Computed values

## Ba10Ge7O3 (P-6m2)
r²SCAN+rVV10, with independent particles results
extinction coefficient k of the film at 248 nm: 1.78
real part of the film's complex refractive index at 248 nm: 1.88

## PrCu2Sn2 (I4/mmm)
r²SCAN+rVV10, with independent particles results
extinction coefficient k of the film at 248 nm: 2.63
real part of the film's complex refractive index at 248 nm: 1.81